DFT results

Task: estimate the r2SCAN result for cubic AuZnIn (F-43m, no. 216).
Answer: average net Bader charge per Au atom -1.09 e, average net Bader charge per Zn atom 0.42 e and average net Bader charge per In atom 0.67 e

Q: What does r²SCAN+U give for triclinic MnTaO4 (P-1, no. 2)?
A: The average net Bader charge per Mn atom is 1.90 e, the average net Bader charge per Ta atom is 3.02 e and the average net Bader charge per O atom is -1.23 e.

Q: What does r2SCAN give for hexagonal Ba4Nb3O12 (P6_3mc, no. 186)?
A: The average net Bader charge per Ba atom is 1.62 e, the average net Bader charge per Nb atom is 2.78 e and the average net Bader charge per O atom is -1.24 e.

Task: estimate the r²SCAN+U result for triclinic NaCeCu2Cl8 (P-1, no. 2).
Answer: average net Bader charge per Na atom 0.89 e, average net Bader charge per Ce atom 2.23 e, average net Bader charge per Cu atom 0.88 e and average net Bader charge per Cl atom -0.61 e